Simulation summary

HSE06 gives CuRb<sub>5</sub>Sb<sub>2</sub> (space group R-3m, no. 166) a bulk modulus of 16 GPa. PBEsol gives SrBaSi (space group Pnma, no. 62) a bulk modulus of 30 GPa. PBEsol gives AlTiLaGe<sub>2</sub> (space group I-4m2, no. 119) a bulk modulus of 93 GPa. PBEsol gives Ti2WNi (space group Cmmm) a bulk modulus of 184 GPa. PBEsol gives SnPb<sub>6</sub>S<sub>7</sub> (space group R-3, no. 148) a bulk modulus of 60 GPa. r²SCAN+rVV10 predicts that Mo2SSe3 (space group Pmn21) has a bulk modulus of 51 GPa. SevenNet-l3i5+D3(BJ) (machine-learned potential) gives PtNa<sub>2</sub>C<sub>6</sub>N<sub>6</sub> (space group P-31m, no. 162) a bulk modulus of 20 GPa. PBEsol predicts that ZnScMg<sub>2</sub> (space group P4mm, no. 99) has a bulk modulus of 51 GPa. PBEsol predicts that NiRhSi<sub>4</sub> (space group R-3m, no. 166) has a bulk modulus of 170 GPa. PBEsol gives Ru<sub>3</sub>V<sub>2</sub>Ge<sub>2</sub> (space group R3m, no. 160) a bulk modulus of 231 GPa. PBEsol gives BaGaAlSe4 (space group P4/nbm) a bulk modulus of 30 GPa. PBEsol predicts that Sn<sub>2</sub>Ge<sub>3</sub>Si (space group Cm, no. 8) has a bulk modulus of 60 GPa. PET-OMAD-S (machine-learned potential) predicts that Hf3TiW4As8 (space group Cm) has a bulk modulus of 148 GPa. PET-MAD-S 1.6 (machine-learned potential) predicts that Cd2Ir2Al3Sn (space group Cm) has a bulk modulus of 98 GPa. PBEsol predicts that Rh<sub>2</sub>CaSrGe<sub>2</sub> (space group P4mm, no. 99) has a bulk modulus of 52 GPa. vdW-DF2 gives MgBeZn2Te4 (space group Pm) a bulk modulus of 37 GPa. PBEsol predicts that Pb<sub>4</sub>MgS<sub>4</sub>Se (space group C2/m, no. 12) has a bulk modulus of 54 GPa. PBEsol predicts that AlGaTa<sub>4</sub>C<sub>2</sub> (space group P-6m2, no. 187) has a bulk modulus of 208 GPa. SevenNet-0 (machine-learned potential) gives Cu<sub>3</sub>Ru<sub>4</sub>O<sub>12</sub> (space group Im-3, no. 204) a bulk modulus of 213 GPa. PET-OMAD-S (machine-learned potential) gives Ga<sub>6</sub>Ir<sub>4</sub>Y (space group I-42m, no. 121) a bulk modulus of 151 GPa. PET-OMat-S (machine-learned potential) predicts that InCd<sub>2</sub>CuS<sub>4</sub> (space group I-42m, no. 121) has a bulk modulus of 58 GPa. PBEsol gives PdCo<sub>2</sub>Sc<sub>3</sub> (space group P4/mmm, no. 123) a bulk modulus of 102 GPa. MACE-MPA-0 (machine-learned potential) predicts that Al<sub>3</sub>Pt<sub>2</sub>Sr<sub>2</sub> (space group C2/m, no. 12) has a bulk modulus of 64 GPa. PBEsol gives MgCrF6 (space group P312) a bulk modulus of 59 GPa.